Within DFT-PBE, GaAlN2 in P3m1 is found to have a calculated Eg of 2.90 eV. InN was studied in AM05, where its calculated Eg equals 0.00 eV. Experiment gives InN (P63mc) a band gap of 0.7 eV (approximate). W₃MoSi₈ in P2/m (under uniaxial strain of +0.8% in the [001] direction) was studied in DFT-PBE, where its calculated Eg equals 0.00 eV. Within DFT-HSE06, InCuS in Pma2 is found to have a calculated Eg of 0.00 eV.